First-principles data

Crystal	Space group	System	Theory	Remark	Result
cubic Ag₄CuIn	#216	-	PBEsol	-	DOS within ~0.2 eV of E_F 0.337 states/eV per atom
layered perovskite Sr₂Nb₂O₇	#36	-2.4% axial strain along [001] at fixed cross-section	r²SCAN	-	harmonic average of the effective mass of holes over crystal directions 2.465 m_0; energy relative to the unstrained structure 5.804 meV per atom; uniaxial stress σ (positive in tension) -5.336 GPa
tetragonal La₅TiSe₄	#87	-	PET-OMat-S (machine-learned potential)	-	bulk modulus B 54 GPa
cubic CsSrH₃	#221	-	HSE06@PBE	-	calculated band gap 3.79 eV
cubic Co₃Ni	#221	under 8 GPa pressure	optB86b-vdW+SOC	doubtful: it includes the strain energy of another functional's geometry	enthalpy relative to the P6̄m2 phase 8.65 meV per atom
LiLuPtGe	F-43m	-	PBEsol	-	harmonic average of the effective mass of holes over crystal directions 0.223 m_0; G_H 47.87 GPa; E_Hill 126.1 GPa; second-order elastic constant C11 152.7 GPa; second-order elastic constant C12 96.38 GPa
orthorhombic Hf₂ZrTi₃Sn₃	#38	-	PBEsol	-	Debye temperature from elastic constants 312.2 K
monoclinic C₇F₅N	#7	-	HSE06+D3	-	calculated E_g^dir 4.899 eV
tetragonal FeV₂Si₂	#127	-	PBEsol	doubtful: two programs disagree under PBEsol	reflectance (589 nm) 54.12 %; imaginary refractive index (589 nm) 3.191
orthorhombic NiCu₂Al₄	#65	-	BEEF-vdW	-	E_form -0.30 eV/atom
monoclinic ZnSb₂O₆	#12	under 20 GPa pressure	PBEsol	-	average electron effective mass 0.24 m_0
triclinic HfTiZr₂O₂	#1	under 4.5 GPa pressure	HSE06	-	calculated band gap 0.00 eV